Calculated properties

formula  space group  system  functional  dNN(C–Al) at q = -1 [Å]  C off-site displacement, q = -1 [Å]
ordered Ga0.875Al0.125As  F-43m, No. 216  C substituting for As, an ordered alloy, on the 16e site with 1 Al + 3 Ga neighbours at a mean 2.45 Å  HSE06 hybrid DFT  2.02  0.03